{"formula": "KCo2As2", "sg": "I4/mmm", "xc": "r2SCAN", "G-modulus [GPa]": 36, "elastic modulus (E) [GPa]": 88}
{"formula": "TlZn2AuTe4", "sg": "I-42m", "xc": "r2SCAN", "G-modulus [GPa]": 18, "elastic modulus (E) [GPa]": 48}
{"formula": "zinc gold indium telluride (Zn₂AuInTe₄)", "sg": "I4̄2m, no. 121", "xc": "r2SCAN", "G-modulus [GPa]": 20, "elastic modulus (E) [GPa]": 53}
{"formula": "Ag₂In₃AsS₄", "sg": "Cmc2₁, no. 36", "xc": "r2SCAN", "G-modulus [GPa]": 17, "elastic modulus (E) [GPa]": 47}
{"formula": "BaPdP₂O₇", "sg": "C2/m, no. 12", "xc": "r²SCAN+rVV10", "G-modulus [GPa]": 20, "elastic modulus (E) [GPa]": 53}
{"formula": "tantalum vanadium carbide (TaV₂C₃)", "sg": "P3̄m1, no. 164", "xc": "r2SCAN", "G-modulus [GPa]": 217, "elastic modulus (E) [GPa]": 524}
{"formula": "hafnium zirconium oxide (HfZr₂O₃)", "sg": "P6̄2m, no. 189", "xc": "r2SCAN", "G-modulus [GPa]": 131, "elastic modulus (E) [GPa]": 327}
{"formula": "molybdenum oxide (MoO₃)", "sg": "P2₁, no. 4", "xc": "r2SCAN", "G-modulus [GPa]": 42.2, "elastic modulus (E) [GPa]": 88.9}
{"formula": "CoMn5N4", "sg": "P4/mmm", "xc": "r2SCAN", "G-modulus [GPa]": 96, "elastic modulus (E) [GPa]": 234}
{"formula": "francium hydride (FrH)", "sg": "P6₃/mmc, no. 194", "xc": "r2SCAN", "G-modulus [GPa]": 3, "elastic modulus (E) [GPa]": 7}
{"formula": "MnAl6C5", "sg": "P2/c", "xc": "r2SCAN", "G-modulus [GPa]": 89, "elastic modulus (E) [GPa]": 224}
{"formula": "intermetallic TiIn₃", "sg": "I4/mmm, no. 139", "xc": "r2SCAN", "G-modulus [GPa]": 47, "elastic modulus (E) [GPa]": 118}
{"formula": "intermetallic Mn₂Fe₃Ni₃", "sg": "Pmm2, no. 25", "xc": "r2SCAN", "G-modulus [GPa]": 69, "elastic modulus (E) [GPa]": 181}
{"formula": "titanium technetium carbide (Ti₂Tc₂C₃)", "sg": "C2/m, no. 12", "xc": "r2SCAN", "G-modulus [GPa]": 120, "elastic modulus (E) [GPa]": 303}
{"formula": "Ag₈SF₆", "sg": "R3̄, no. 148", "xc": "r2SCAN", "G-modulus [GPa]": 5, "elastic modulus (E) [GPa]": 15}
{"formula": "intermetallic YbHg₂", "sg": "P6/mmm, no. 191", "xc": "PBEsol", "G-modulus [GPa]": 25, "elastic modulus (E) [GPa]": 66}